Calculated properties

Q: What does r2SCAN on HSE06 geometries give for the (Cu_i–Ba_Hf) defect complex in monoclinic HfO2 (P2_1/c) (charge +1, spin 1, about C1 symmetry, nucleus: O with 1 Cu at 1.90 Å, 2 Hf at 2.02 to 2.14 Å and 1 Ba at 2.44 Å, 1.9 Å from the atom with the most spin) (remark: in a test radical the isotropic part was over 25% off the all-electron value)?
A: The a_iso(¹⁷O) is -21.3 MHz and the electron–nuclear dipolar coupling constant T for ¹⁷O (A∥ = A_iso + 2T) is -8.61 MHz.

Q: What does HSE give for the Tc_Zr defect in m-ZrO2 (charge -3, spin 1, about C1 symmetry, nucleus: O with 2 Zr at 2.02 to 2.04 Å and 1 Tc at 2.03 Å, 2.03 Å from the atom with the most spin) (remark: this charge is never the stable one; the ground state is unsure)?
A: The a_iso(¹⁷O) is -0.67 MHz, the electron–nuclear dipolar coupling constant T for ¹⁷O (A∥ = A_iso + 2T) is -3.79 MHz, the ¹⁷O C_Q is -1.66 MHz, the quadrupolar asymmetry parameter η_Q is 0.67, the net unpaired spin inside the atomic Voronoi polyhedron is 0.048 electrons and the PAW-sphere p spin population of the atom is 0.023 electrons.